{"formula": "Ti2WC3", "sg": "P-3m1", "case": "(01-12) surface", "xc": "PET-MAD, on structures that it relaxed and DFT didn't", "remark": "on (01−12), next to C and Ti", "energy barrier for dissociating gaseous N2 on the surface from a machine learning force field (MLFF), with structures optimised by the same model [eV]": 2.00, "MLIP energy of adjacent coadsorbed N2 fragments (MLIP-relaxed structures) [eV]": -0.46}